- a-HfO2 with OH coverage of 6.7 nm⁻², surface O atom (bonded to 2 Hf, and to Hf of the adsorbate; 0.8 Å below the adsorbate-free surface's top heavy atom) beside reacted Hf(NEtMe)4 (turned into C12H33HfN4 (with H from the slab, on O)), coverage = 0.42/nm2: r2SCAN+rVV10 (remark: one small patch, and a learned potential made the glass; other products may be lower) minimum O–Hf bond length 2.05 Å, longest O-Hf bond distance 2.17 Å, substrate–adsorbate bond distance d(O–Hf) 2.14 Å